Calculated properties

Ag2P2O7 (C2/c) by r²SCAN => energy above the hull (EAH) 0.0 meV per atom, atomization energy per atom 4.52 eV per atom, density 4.37 g cm⁻³
Ba2ZnHfS5 (Cmc2_1) by r2SCAN+rVV10 => energy above the hull (EAH) 33 meV per atom, atomization energy per atom 5.08 eV per atom, density 5.09 g cm⁻³, energy of formation including the spin-orbit interaction -1.941 eV per atom
Ag3PS4 (P-43n) by r²SCAN => energy above the hull (EAH) 27 meV per atom, atomization energy per atom 3.22 eV per atom, density 4.83 g cm⁻³
Ca2Cr2O5 (Ima2) by r2SCAN+U => energy above the hull (EAH) 157 meV per atom, density 3.98 g cm⁻³